According to HSE06+SOC, n-type conduction in Ag3PO4 [#15] has a (S²σ/τ)_max at room temperature of 3.2 ×10¹⁰ W/(m K² s), a (S²σ/τ)_max at T = 600 K of 9.0 ×10¹⁰ W/(m K² s) and a (S²σ/τ)_max at T = 900 K of 16 ×10¹⁰ W/(m K² s). According to HSE06+SOC, n-type conduction in C6H8AgIN2 [#2] has a (S²σ/τ)_max at room temperature of 7.1 ×10¹⁰ W/(m K² s), a (S²σ/τ)_max at T = 600 K of 11 ×10¹⁰ W/(m K² s) and a (S²σ/τ)_max at T = 900 K of 14 ×10¹⁰ W/(m K² s).